DFT results

When a neutral vacant O site (Va_O) in cubic perovskite BTO (O-rich) is calculated with r²SCAN (remark: Another defect let the crystal relax to a form that is 6 meV per atom lower, so the crystal is unstable at 0 K, and these numbers are for the undistorted form), the formation energy before relaxation is 6.36 eV and the change in net magnetisation is 0.0 Bohr magnetons. We ran r²SCAN+rVV10 on a neutral vacant In site (Va_In) in antiperovskite La₃InN [Pm3̄m] (In-rich) and found that its formation energy before relaxation is 4.02 eV. We ran r²SCAN on a neutral vacant Zn site (Va_Zn) in Gd₂Zn(SO₄)₂(TeO₃)₂ [P1̄] (Zn-rich) and found that its formation energy before relaxation is 7.30 eV and its change in net magnetisation is -2 Bohr magnetons. When a neutral vacant Rh site (Va_Rh) in L12 TaRh₃ (Rh-rich) is calculated with r²SCAN, the formation energy before relaxation is 3.06 eV and the change in net magnetisation is 0.0 Bohr magnetons. When a neutral vacant C site (Va_C) in γ-molybdenum monocarbide (C-rich) is calculated with r²SCAN, the formation energy before relaxation is 2.15 eV and the change in net magnetisation is 0.0 Bohr magnetons. We ran r²SCAN+rVV10 on a neutral vacant As site (Va_As) in K₄HgAs₂ [R3̄m] (As-rich) and found that its formation energy before relaxation is 2.44 eV. When a neutral Sm vacancy in Sm2ErYP4 [P2/m] (site 1f at 0 0.5 0.5, Sm-rich) is calculated with r²SCAN, the formation energy before relaxation is 7.75 eV. When a neutral vacant Zn site (Va_Zn) in HgZn₂Se₃ [Cc] (site 4a at 0.0 0.42 0.0, Zn-rich) is calculated with r²SCAN+rVV10, the formation energy before relaxation is 3.66 eV and the change in net magnetisation is 0.0 Bohr magnetons.